bond scission in adsorbed CH₃CH₂CH₂CH₃ yielding CH₃CH₂CH₂CH₂* + H* on the Si/Ti-terminated (131) plane of the C54 polymorph of TiSi₂ (Miller indices for a < b < c) by rev-vdW-DF2 (remark: the barrier may be too low, as DFT didn't follow the whole path) => d_TS(C-H), breaking bond 1.79 Å, absolute value of the transition-state imaginary frequency, frozen slab 228 cm⁻¹, Q_ads^TS (Bader, net) -0.69 e, change in forward activation energy on including zero-point energy -0.19 eV
uncovered (0001) face of titanium, Mo atom (in Cl4Mo; bonded to 4 Cl, and to 3 Ti of the surface) of the adsorbed product of the step MoCl5 → MoCl4* + Cl*, coverage 0.84 per nm² by PBEsol ΔSCF on r2SCAN+rVV10 geometries (remark: not checked against measurements; the product may have lower forms; less sure for a transition metal in a compound) => vacuum-referenced Mo 3d5/2 binding-energy shift from Mo bonded to 6 C in gas-phase molybdenum hexacarbonyl (using the adsorbate-free surface's work function) -2.92 eV
Si, Bi_Si-Zn_Si complex, charge 0, spin 1/2, about Cs symmetry, nucleus: Si with 4 Si at 2.36 Å, 3.75 Å from the atom with the most spin, mean of 2 alike by HSE06 (remark: probably depends on the cell's size; the isotropic part lacks core polarization) => isotropic part of the ²⁹Si hyperfine tensor -9.78 MHz, ²⁹Si anisotropic hyperfine parameter b (with A∥ = a + 2b) -4.44 MHz
amorphous 1:4:1 indium-gallium-zinc oxide, Zn atom (bonded to 4 O; 3.21 Å from the defect) at interstitial H (charge -1; as H on metal; nearest metals Ga at 1.8 Å, In at 1.9 Å, Ga at 2.8 Å, Ga at 3.0 Å and Zn at 3.2 Å) by HSE06 on r2SCAN geometries (remark: such values missed their lab check; a learned potential made the glass; usually not the lowest form at this charge) => ⁶⁷Zn quadrupolar coupling constant C_Q 20.1 MHz
bare wurtzite ZnO(10-10), reaction H2 → H* + H* (dissociative adsorption), 1.34 nm² cell by HSE06-D3(BJ)//r2SCAN+rVV10 (remark: not checked against measurements; a product with both H on O may be much lower) => reaction energy relative to the separated reactants -0.44 eV
yttrium aluminum garnet (Al₅O₁₂Y₃), Cd_Al defect, on the 16a site with 6 O neighbours at a mean 1.92 Å, in the growth that favours it most, with chemical potentials relative to the elements of -1.42 eV for Cd and -6.85 eV for Al by r2SCAN with HSE06 band edges (remark: not converged with the cell's size; not checked against measurements) => defect formation energy at the valence band maximum (q = -1) 4.09 eV, formation energy with the Fermi level at midgap 0.96 eV
As vacancy near the interface of Al₀.₂₅Ga₀.₇₅As strained in-plane to the GaAs(001) lattice, 3.5 Å into the GaAs from interface 1, at a site bonded to 4 Ga by HSE06 (remark: one site in one model; a metastable level; the defect moves or rebonds away from this site; not converged with the cell's size; this method missed its lab check) => vertical charge transition level above the GaAs VBM (charge -2 → -3) 0.99 eV, structural relaxation energy after vertical charging, q = -2 to q = -3 0.27 eV, vertical charge transition level above the GaAs VBM (charge -3 → -2) 0.57 eV, structural relaxation energy after vertical charging, q = -3 to q = -2 0.15 eV, offset ΔQ of the potential energy minima in the configuration coordinate diagram, -2/-3 3.5 amu^½ Å
amorphous ternary oxide containing gallium and zinc in a mole ratio of 2 to 1, Ga atom (bonded to 4 O; 3.66 Å from the defect) at an O vacancy (charge 0; the missing O was bonded to 2 Ga and 1 Zn; nearest metals Ga at 1.4 Å, Ga at 1.5 Å, Zn at 2.1 Å, Zn at 3.1 Å and Ga at 3.1 Å) by r2SCAN (remark: such values missed their lab check; a learned potential made the glass) => nuclear quadrupole coupling constant C_Q of ⁷¹Ga -13.0 MHz, electric-field-gradient (EFG) asymmetry η 0.80
monoclinic HfO₂ [P2₁/c], Ba_Hf-v_O complex, charge +1, spin 1/2, on the O site with 3 Hf at a mean 2.08 Å, about C1 symmetry, nucleus: Ba with 8 O at 2.40 to 3.35 Å, part of the defect, 2.42 Å from the atom with the most spin by PBEsol on HSE06 geometries (remark: this charge is never the stable one) => ¹³⁷Ba quadrupole coupling constant C_Q -140 MHz, Voronoi spin population of the atom 0.035 electrons
hydroxylated bixbyite Y₂O₃(111) substrate with 3.1 × 10¹⁴ bridging OH groups/cm², Si atom (in SiH3; bonded to 3 H, and to O of the surface) of the adsorbed product of the step O-H* + SiH3(NiPr2) → O-SiH3* + HNiPr2, coverage 0.52 per nm² by r2SCAN ΔSCF on r2SCAN+rVV10 geometries (remark: not checked against measurements; the product may have lower forms) => Si 2p3/2 BE shift from the gas-phase SiH₃(NiPr₂) value for Si with bonds to 3 H and N -0.82 eV, initial-state term of the Si 2p3/2 core-level shift versus Si with 3 H and N neighbours in SiH₃(NiPr₂) vapour 0.02 eV, screening contribution to the Si 2p3/2 CLS relative to gas-phase SiH₃(NiPr₂) (Si bonded to 3 H and N) -0.84 eV
Ir substituting for one Ta atom at a depth of 1.3 Å in Al-terminated Al₃Ta(110) by rev-vdW-DF2 => h_Ir above the clean-surface top atomic plane -1.50 Å, Ir displacement from the ideal lattice site 0.24 Å, Ir–Al nearest-neighbour distance 2.47 Å, Bader effective charge of Ir -3.00 e, greatest distance moved by a host atom 0.14 Å
alpha-GeSe [Pnma], interstitial N by r2SCAN+rVV10 with HSE06 band edges (remark: a lower state may be missing) => zero-phonon line energy E_ZPL for capture of a hole by the defect with charge -3 1.07 eV
AlEt3 adsorbed on bare AlN(10-10), coverage 1.08 per nm², reacted: split into AlC4H10 (on Al and N) and C2H5 (on Al), 1 Al-C bond opened by RPBE-D3//r2SCAN+rVV10 (remark: not checked against measurements; counts from the monomer, though the vapour can be largely dimers; other products may be lower) => adsorption energy of the reacted state relative to the gas-phase molecule (negative if exothermic) -3.66 eV
amorphous ternary oxide containing gallium and zinc in a mole ratio of 5 to 1, O atom (bonded to 2 Ga at 1.77 to 1.80 Å), defect-free, quenched sample 7 by r2SCAN (remark: such values missed their lab check; a learned potential made the glass) => C_Q (e²qQ/h) of ¹⁷O -4.80 MHz, electric-field-gradient (EFG) asymmetry η 0.75
the first transition state in the aqueous cleavage of the Ga-P bond of Ga(OH)2(H2O)-PH2 (a cluster model of GaP) by H3PO4, 6 further explicit waters, etchant at 1 mol/L, a path on which the metal first binds the new group; at this point: Ga-O forms by B3LYP-D4/C-PCM => gallium–phosphorus separation along the bond to the leaving group 2.321 Å, modulus of the imaginary frequency ω_i 44 cm⁻¹, bond-forming Ga–O distance 2.673 Å, ∠(incoming group···central atom–leaving group) 80 °
C2H4 adsorbed on Ir(211) precovered with 4.4 CO per nm², 1.82 nm² cell by rev-vdW-DF2 (remark: this method missed its lab check on clean surfaces; the clean surface's cell may differ in width) => adsorption energy penalty vs. the clean surface (positive = weaker binding) 0.37 eV
hydrolysis of the Ta–O bond in the Ta₂O₅ cluster model TaO(OH)₂-OTaO(OH)₂ by H2O in aqueous solution, no further explicit waters, etchant at 1 mol/L, hydrolysis by ωB97M-V/SMD//B3LYP-D4 (remark: this method missed its lab check; includes the metal's uptake of water; the metal may hold too few waters; forms with a further bridge, which can be much lower, were left out) => electronic energy of the pre-reaction complex with respect to the separated reactants -50.2 kJ/mol, electronic energy change from isolated reactants to the transition state for tantalum–oxygen bond cleavage -3.1 kJ/mol, electronic energy of the post-reaction complex with respect to the separated reactants -7.7 kJ/mol
cleavage of SiH₃Cl* into SiH₂Cl* and H* on the (111) face of Ni/Si-terminated NiSi predosed with 1.9 Me-amd per square nanometre, 1.54 nm² cell, Me-amd: N,N'-dimethylacetamidinate by rev-vdW-DF2 (remark: not checked against measurements; an adsorbed state may be short-lived; the layer rearranges into a higher form than its reference, and a lower one may exist; the search may have missed a lower arrangement of the layer) => reaction energy for separately adsorbed reactants and products -1.07 eV
organosilicate glass (SiCOH) with one methyl group to each Si (modelled as Si22C22O33H66), reaction Si-CH3 + H2S → Si-SH + CH4 of one molecule with one Si-CH3 bond, at one 1.85 Å bond picked for a low transition state, with the attacked Si bonded to 2 O and 2 C, and the leaving C to 3 H and 1 Si at angles of 111°, 111° and 113° to the bond by r2SCAN on r2SCAN+rVV10 geometries (remark: not checked against measurements; the glass is a bond-switching model) => pre-reactive complex energy relative to the separated reactants (free molecule and empty glass) -0.08 eV
InP, Cu_In defect by DD-RSH-CAM (remark: a further charge may be stable; this method missed its lab check) => most positive stable charge state 0.00 e
rutile TiO₂ codoped with 1 Pb_Ti and 2 F_O per 16 f.u., lowest arrangement found, stress-free, space group C2, the ideal rutile cell's axes a ≤ b, single domain at 0 K and fixed strain by r2SCAN+rVV10 with PBEsol's Born charges and ε∞ (remark: this method missed its lab check; the rutile cell can't hold a distortion that may lower it; the cell is polar, so this may be a frozen ferroelectric's response; undoped rutile TiO2 comes out much too soft) => dielectric constant along c between fields of ±1 MV/cm 186, induced dipole moment per unit volume along c in a 1 MV/cm field 16.37 μC/cm², dielectric energy density at an applied field of 1 MV/cm in the c direction 7.25 J/cm³
rutile O₂Sn [P4₂/mnm], Mn_Sn defect, neutral, 3 unpaired electrons, 1e20 defects/cm³, 300 K, relaxation-time approximation by r2SCAN + T-matrix and Boltzmann transport (remark: this method missed its lab check; leaves out scattering by the defect's spin or reorientation) => 50% accumulation frequency of the lattice thermal conductivity 2.8 THz, MFP below which phonons contribute 50% of the lattice thermal conductivity 86 nm
O₂Si [P4₁2₁2], α-cristobalite structure, in tension along [110], other stresses relaxed by RPBE => true stress at 1% tensile strain 0.61 GPa, true stress at 2.5% tensile strain 1.57 GPa, true stress at 5% tensile strain 3.21 GPa
monoclinic O₂Zr [P2₁/c], Mg_Zr-v_O complex, charge -1, spin 1/2, on the O site with 3 Zr at a mean 2.09 Å, about C1 symmetry, nucleus: Zr with 7 O at 2.06 to 2.27 Å, 3.4 Å from the atom with the most spin by r2SCAN on HSE06 geometries => Voronoi spin population of the atom 0.010 electrons
NW [Pm3̄m], bound O–vacancy pair, with the vacancy on the N site,, O next to 4 W, including the vacancy's formation, O taken from O2 gas, removed N referred to the pure element by r2SCAN+rVV10 on rescaled r2SCAN geometries (remark: not checked against measurements) => E_sol (no ZPE) -2.16 eV, solution energy including r2SCAN zero-point energy -2.13 eV
2D heterojunction of monolayer PtSe₂ and polar α-In₂Se₃-structured monolayer Al₂Se₃, 1×1 on 1×1 cells, the polar layer strained to fit, the polar layer's dipole away from PtSe2, which lies on its sixfold side by HSE06-D3(BJ) on r2SCAN+rVV10 geometries (remark: not checked against measurements) => voltage of the top-side vacuum with respect to the bottom-side vacuum -2.147 V
otherwise adsorbate-free Si(001)-(2×1) capped by one monolayer of Ge, reaction SiHCl* → SiH* + Cl* (decomposition of an adsorbed fragment; the group's Cl moves to a surface Ge atom that is three or more bonds from its site) bridging neighbouring atoms of two dimers in one row (Ge and Ge), 2.36 nm² cell by r2SCAN+rVV10 (remark: the reference surface relaxed to a lower form) => zero-point energy difference between transition state and initial state -0.04 eV
the reaction H2O* + O* → 2 OH* on Ni-terminated δ-Ni2Si(100) (axes b < a < c) precovered with 15.3 Si per nm², 1.05 nm² cell by RPBE//rev-vdW-DF2 (remark: a lower minimum lies just before the saddle; the top lies below the separated reactants or products) => reaction barrier referenced to the separately adsorbed reactants -0.09 eV
elementary step SiH₃CH₃* → SiH₂CH₃* + H* on the Si termination of tetragonal WSi₂(112) at 8.0 nm⁻² Cl precoverage, 1.24 nm² cell by harmonic transition-state theory on RPBE//rev-vdW-DF2 (remark: the surface itself rearranges; the layer rearranges into a higher form than its reference, and a lower one may exist; the layer rearranges into a lower form than its reference; the layer has a lower arrangement that the search missed; counts from the reactant's rearranged layer; the top may be too high, as its layer is in a higher form than the reactant's; may include a further rebuilding of the surface) => log10 of the reverse rate constant in s⁻¹ at 300 °C, per site at unit coverages -1.5
single Mo adatom on monolayer h-BN under 1.5% of biaxial tension by PBEsol (remark: the same calculation in r2SCAN+rVV10 missed its lab check on metal adatoms; the program warned about an electronic state) => E_ad, free-atom reference (negative for exothermic adsorption) -0.177 eV
reactant adduct in the vapor-phase protolysis step RhCl₃ + CH₃SH → Rh(CH₃S)Cl₂ + HCl, singlet by PBE0-D3(BJ)//ωB97X-D3(BJ) (remark: not checked against measurements; a ground state's spin is unsure) => enthalpy change from the free reactants at 298 K -153.0 kJ/mol
an extra Li atom in amorphous W64B20N16, relaxed from the largest voids, mean over sites by RPBE on r2SCAN geometries (remark: not checked against measurements; a learned potential made the glass; the glass settled further at some sites) => formation energy in the Li-rich limit (bulk Li reference) -0.23 eV